Computed values

r²SCAN+rVV10 predicts that the reaction Si-O + NH3 → Si-NH2 + H-O of one molecule with one Si-O bond in phosphosilicate glass with one P to eight Si (modelled as Si32P4O74) (at one 1.63 Å bond picked for a low transition state and for a low product, with the attacked Si bonded to 4 O, and the leaving O to 1 P and 1 Si at an angle of 155° to the bond) (remark: not checked against measurements; the glass is a bond-switching model) has a pre-reactive complex energy relative to the separated reactants (free molecule and empty glass) of -0.74 eV.

HSE06 on r²SCAN geometries predicts that a Ga atom (bonded to 4 O; 3.60 Å from the defect) at an O vacancy holding two H (charge +2; as one H on metal and a hydroxyl; the missing O was bonded to 2 Ga and 1 Zn; nearest metals Ga at 1.7 Å, Ga at 2.1 Å, Zn at 2.2 Å, Zn at 3.3 Å and Zn at 3.5 Å) in amorphous ternary oxide containing gallium and zinc in a mole ratio of 1 to 1 (remark: such values missed their lab check; a learned potential made the glass) has a C_Q (e²qQ/h) of ⁷¹Ga of 13.1 MHz.

r²SCAN gives diffusion of Bi along the Σ9 (221)[1-10] symmetric tilt grain boundary of fcc Cu (remark: this method missed its lab check) a vacancy-mediated migration barrier of substitutional Bi on Cu sites along [1-10], as an Bi–vacancy pair of 1.11 eV and an Em of the Bi interstitial/interstitialcy along [11-4] of 0.71 eV.

LAK ΔSCF on r²SCAN geometries predicts that a Zn atom (neighbours O at 1.87, 1.97 and 1.97 Å; H at 1.68 Å; nearest metal In at 2.66 Å; 1.68 Å from the defect) at interstitial H (charge -1; as H on metal; nearest metals Zn at 1.7 Å, In at 1.8 Å, Zn at 2.6 Å, Ga at 3.2 Å and Zn at 3.2 Å) in a-In–Ga–Zn–O with cation ratio In:Ga:Zn = 1:1:4 (remark: not checked against measurements; a learned potential made the glass; usually not the lowest form at this charge; without the cell's charged background, about 0.2 eV higher per unit of positive charge) has a ΔBE(Zn 2p) relative to the Zn mean in the defect-free film of 0.02 eV.

B2GP-PLYP-D3(BJ)//ωB97X-D3(BJ) gives the gas-phase dissociative ionization e⁻ + AlMe2(OEt) → AlMe2⁺ + OEt + 2 e⁻ (remark: not checked against measurements; a structure keeps a stray imaginary mode) a thermodynamic energy threshold E_thr at 0 K of 11.10 eV.

ωB97M-V//ωB97X-D3(BJ) gives the reaction CHClBr2(g) → CClBr2(g) + H(g) (remark: not checked against measurements) a bond dissociation energy (BDE) at 0 K of 3.97 eV.

ωB97M-V/C-PCM//B3LYP-D4 gives aqueous-phase silicon–nitrogen bond hydrolysis assisted by H2SO4 in silicon nitride modeled as the Si(OH)3-NH2 cluster (3 additional explicit water molecules, 1 M preassociated etchant, associative pathway) (remark: this method missed its lab check; the change with temperature is unreliable; ωB97M-V's Si-N barriers are far below those from measured etch rates) a log₁₀(k_TST/s⁻¹) per bond (80 °C, [preassociated etchant] = 1 M) of 9.1 and a log₁₀(k_TST/s⁻¹) per bond (160 °C, [preassociated etchant] = 1 M) of 9.6.

r²SCAN-D4//ωB97X-D3(BJ) gives gaseous In(acac) (name: (acetylacetonato)indium) (remark: not checked against measurements) a vertical ionisation energy (VIE) of 8.20 eV and an ionization energy (adiabatic) of 7.87 eV.

optB88-vdW//rev-vdW-DF2 gives layer of Cl adatoms on the (110) surface of RuAl with mixed Al-Ru termination (1.01 nm² surface supercell) (remark: not checked against measurements; a forced packing, past saturation) an E_f per adsorbate at 15.8 nm⁻² (average, referenced to Cl2(g)) of -0.89 eV.

BEEF-vdW on rev-vdW-DF2 geometries gives an ordered monolayer of the thiol C4H10S (R-SH → RS* + H*, R = butyl, H* on a surface anion) on bare monoclinic HfO2(001) (2.53 molecules per nm², 2 per cell) (remark: this kind of calculation missed its lab check; such changes were mostly too negative) a work function change upon coating (vacuum level shift, no band bending) of -0.96 eV.

r²SCAN on PBEsol geometries gives C atoms dispersed at random in the lattice interstices of W (Im-3m) (6.0 defects per 100 lattice sites) a N(EF) of 0.46 states/(eV atom).

r²SCAN+rVV10 predicts that t-HfO2:Ba (P42/nmc) with 3.12% Ba on the cation sublattice and 1.56% charge-compensating V_O on the O sublattice (epitaxially strained to the (001) plane of the polar phase at +1% biaxial strain, in its own lowest-energy orientation, single Hf31BaO63 SQS) (remark: the tetragonal cell is distorted, and is tetragonal only on average) has a ρ of 10.167 g/cc and an effective polar optical phonon frequency of 229 cm^-1.

HSE06 (partly with r²SCAN force constants) + T-matrix and Boltzmann transport predicts that a vacancy on Al's site in zinc-blende AlAs (F-43m) (charge -3, no free-carrier scattering, 1e20 defects/cm³) (remark: the same calculation in r2SCAN missed its lab check on dopants that give free carriers; the defect's scattering is probably a little low; the change in the bonds probably reaches beyond the atoms calculated; a lower structure may have been missed; this charge state may not be the stable one) has a κph at 300 K for a 20 nm phonon-boundary scattering length of 6.07 W/mK, a κph at 300 K for a 100 nm phonon-boundary scattering length of 11.1 W/mK and a κph at 300 K for a 1000 nm phonon-boundary scattering length of 18.5 W/mK.

r²SCAN-D4/SMD//B3LYP-D4 with no outer waters gives the aqueous conversion of C6H8O7 (singlet, protonated at alcohol O and carboxyl O ×3) to C6H8O7 (singlet, closed by a hydrogen bond from an acidic OH to another of its oxygens, protonated at alcohol O and carboxyl O ×3) (ligand, in any protonation state: citrate) (remark: not checked against measurements) a ΔG°(25 °C) of 2.1 kJ mol⁻¹.

r²SCAN + transition-state theory with r²SCAN vibrations gives Ni2Si (Pnma) (Ni excess of 0.2 at.%) (remark: this method missed its lab check on diffusion in compounds; a lower path may exist) an activation energy for net-transport (non-tracer) diffusion of whole formula units along the a axis at 300 °C of 2.57 eV, a base-10 logarithm of the formula-unit diffusion coefficient for net, non-tracer transport parallel to a, in cm²/s, at 100 °C of -36.6, a base-10 logarithm of the formula-unit diffusion coefficient for net, non-tracer transport parallel to a, in cm²/s, at 300 °C of -24.5, a base-10 logarithm of the formula-unit diffusion coefficient for net, non-tracer transport parallel to a, in cm²/s, at 400 °C of -21.1, a pre-exponential factor of the net-transport (non-tracer) diffusion coefficient of whole formula units along the a axis of 0.01 cm²/s and an a-axis formula-unit diffusion activation volume for net mass transport, not tracer diffusion of 1.13 atomic volumes.

r²SCAN+rVV10 gives a surface N atom (bonded to 4 Ga; 2.7 Å below the surface's top heavy atom; one of 6 alike) of GaN(10-10) with one NH2 adsorbed at each top-layer Ga site and one H at each top-layer N site a minimum bond distance r_min(N–Ga) of 1.93 Å and a length of the longest nitrogen–gallium bond of 1.95 Å.

scalar-relativistic r²SCAN predicts that an isolated pair of neutral Na and Hf atoms (lowest electronic state found, relative to the separate atoms) (remark: not checked against measurements) has an interatomic potential at 0.25 Å of 7565.0 eV, an interatomic potential at 0.3 Å of 4844.7 eV, an interatomic potential at 0.35 Å of 3206.8 eV, an interatomic potential at 0.4 Å of 2212.0 eV, an interatomic potential at 0.45 Å of 1576.7 eV and an interatomic potential at 0.5 Å of 1146.9 eV.

r²SCAN ΔSCF predicts that an O atom (neighbours Ga at 1.87 Å (which has 4 O), Ga at 1.92 Å (4 O), Ga at 1.92 Å (4 O); 2.65 Å from the defect) at an O vacancy holding one H (charge +1; as H on metal; the missing O was bonded to 2 In and 2 Ga; nearest metals Ga at 2.1 Å, In at 2.2 Å, In at 2.2 Å, Ga at 2.4 Å and In at 3.5 Å) in a-In–Ga–Zn–O with cation ratio In:Ga:Zn = 3:2:1 (remark: not checked against measurements; a learned potential made the glass; without the cell's charged background, about 0.2 eV higher per unit of positive charge) has a ΔBE(O 1s) relative to the O mean in the defect-free film of 1.13 eV.

ωB97X-D3(BJ) predicts that gaseous CBrI2⁻ (singlet, anion of: bromodiiodomethyl radical) has a r(C-Br) of 2.010 Å, a center-to-ligand C-I separation of 2.216 Å, a Br–C–I angle of 104 ° and an I–C–I angle of 104 °.

optB88-vdW//rev-vdW-DF2 predicts that the reaction SiBr2I* → SiBr2* + I* on Si-terminated Mo3Si(110) (remark: not checked against measurements) has a surface reaction energy ΔE, each adsorbate in its own cell of 0.04 eV.

optB88-vdW//rev-vdW-DF2 gives C2H2_ad → 2 CH_ad on Ru(10-15) (remark: the same calculation in rev-vdW-DF2 missed its lab check) a reaction barrier measured from the adsorbed reactant of 1.05 eV and an energy of the activated complex relative to the reactant in the gas phase of -2.04 eV.

PBE0-D3(BJ) predicts that the gas-phase reaction ScCl2Br → ScCl2 + Br has a Sc-Br bond length to the leaving ligand in the reactant of 2.421 Å, a total Wiberg-Mayer bond order to the leaving ligand of 0.96, a relaxed force constant of the dissociating bond of 187 N/m, a Bader charge of the leaving ligand in the reactant of -0.65 e and a vertical electronic dissociation energy (unrelaxed fragments) of 446 kJ mol⁻¹.

RPBE predicts that the NH2 adsorption complex on fully NH-terminated TiN(111), the NH sitting in the following N layer positions (molecular adsorption, coverage 1.08 nm⁻²) (remark: not checked against measurements; an idealized termination; at best metastable, as a reacted form is lower in r2SCAN+rVV10; a bond of the surface opens) has an adsorption energy (negative if bound) of -1.64 eV.

RPBE//PBE0-D3(BJ) gives the gas-phase reaction cyclo[CH(CH2CH3)CH2CH2CH2CH2] → cyclo[CH2CH2CH2CH2CH] + C2H5 a reaction enthalpy at 298 K of 292.6 kJ mol⁻¹.

transition-state theory on optB88-vdW//r²SCAN+rVV10 predicts that bis(ethylcyclopentadienyl)ruthenium adsorbed on a full inhibitor layer of butanoic acid (bound by nPrCOOH + NH2* → C4H7O2* + NH3; 4.3 per nm²), less one molecule per cell, on amorphous Si3N4 with surface densities of 4.3 NH2 and 4.3 NH per nm² (at a gas pressure of 10 Pa, in a 1.16 nm² simulation cell) (remark: not checked against measurements; one patch of a glass that a learned potential made; the slab has a lower form; with estimated vibrations) has a log10 of the equilibrium site occupancy (fraction of sites) by the intact molecule at 250 °C, neglecting reactions of -5.5.

rev-vdW-DF2 gives the reaction CH3C* → CH3* + C* on Si-terminated hexagonal MoSi2(10-11) (remark: not checked against measurements) a surface reaction energy ΔE, each adsorbate in its own cell of -0.08 eV.

PW6B95-D3(BJ)//ωB97X-D3(BJ) gives the gas-phase ligand exchange Pt(MeCp)(CH3)3 + Al(CH3)3 → Pt(CH3)4 + Al(MeCp)(CH3)2 (remark: not checked against measurements; DFT didn't confirm the whole path) a singlet TS enthalpy at 298 K with respect to the isolated reactants (step 1 of 2) of 40.8 kJ mol⁻¹.

r²SCAN+rVV10 predicts that the reaction Si-O + NH3 → Si-NH2 + H-O of one molecule with one Si-O bond in carbon-doped oxide (SiCOH) with two CH3 for every three Si (amorphous Si27C18O45H54 model) (for one 1.64 Å Si–O bond selected for low transition-state energy, attacked Si coordinated by 3 O and 1 C, leaving O by 2 Si, Si–O–Si angle 130°) (remark: this method missed its lab check on reaction energies; the glass is a bond-switching model) has a reaction energy relative to the gas-phase molecule and the pristine glass (negative = exothermic) of 0.17 eV.

r²SCAN+rVV10 predicts that a C atom (in C2H6Al; bonded to 3 H and Al) of reacted AlMe3 (split into C2H6Al (on Al and N) and CH3 (on Al)) on clean (10-10)-oriented AlN surface (at a coverage of 1.08/nm²) (remark: other products may be lower) has a minimum bond distance r_min(C–H) of 1.09 Å, a length of the longest carbon–hydrogen bond of 1.10 Å, a C-Al bond distance of 1.95 Å and a z − z(top heavy atom of the adsorbate-free surface) of 2.9 Å.

ωB97M-V//ωB97X-D3(BJ) gives the gas-phase dissociation HfF(NMe2)3⁻ → Hf(NMe2)3 + F⁻ (remark: not checked against measurements; the ion is at best metastable) a D(0 K) of 3.22 eV.

rev-vdW-DF2 gives NbBr4 (C2/m) a minimum Br-Nb distance of 2.476 Å and a shortest Nb-Nb interatomic distance of 3.110 Å.

HSE gives wurtzite-type Ga0.75Sc0.25N with indium substituted on 12.5% of the cation sites (zero pressure, one Ga30Sc12In6N48 SQS, single-domain state) (remark: not checked against measurements) a stiffness coefficient C11 of 289 GPa, a stiffness coefficient C12 of 134 GPa, a stiffness coefficient C13 of 116 GPa, a stiffness coefficient C33 of 258 GPa and a stiffness coefficient C44 of 78 GPa.